DFT results

compound  symmetry  system  theory  remark  result
(0001) face of beta-Si3N4 carrying 6.0 NH2 sites and 6.0 NH sites per nm²  -  band of the Si-N stretch of NH2 bonded to Si (3 modes per cell) at the reacting site before the step N-H* + HfCp(NMe2)3 → N-Hf(C5H5)(NMe2)2* + HNMe2, slab model with a cell area of 1.5 nm²  r2SCAN+rVV10  -  mean length of the stretching bonds 1.728 Å; Cartesian force constant between the bond's two atoms (along the bond) 20.2 eV/Å²
hydroxylated monoclinic HfO2(-111), with 2.3 terminal OH and 2.3 bridging OH per nm²  -  reaction O-H* + SiH3Cl → O-SiH3* + HCl (first ligand exchange), 1.31 nm² cell  rev-vdW-DF2//r2SCAN+rVV10  r2SCAN+rVV10 missed its lab check on barriers; a higher saddle may lie on the way; a lower path may exist; other bonds change too  activation barrier (from the adsorbed state) 1.26 eV; transition-state energy (relative to the separated reactants) 0.07 eV; reverse barrier (from an intermediate) 1.72 eV; overall barrier (largest rise from any state to a later one, desorption included) 1.50 eV
titanium silicon carbide  #194  Re_i diffusion  r2SCAN meta-GGA  not checked against measurements  migration barrier (within the (001) plane) 1.35 eV; upper bound on the migration barrier (in all three dimensions) 8.95 eV; solution energy at the highest saddle (against bulk Re) 2.91 eV
cubic diamond (carbon)  -  Se_C center, q = +1, 1 unpaired spin  HSE06 (partly with r2SCAN force constants) + T-matrix  not checked against measurements; leaves out scattering by the defect's spin or reorientation; from a small supercell, whose images affect the defect strongly  lowest resonant phonon-scattering frequency (sharp or broad, from the scattering phase shifts) 6.3 THz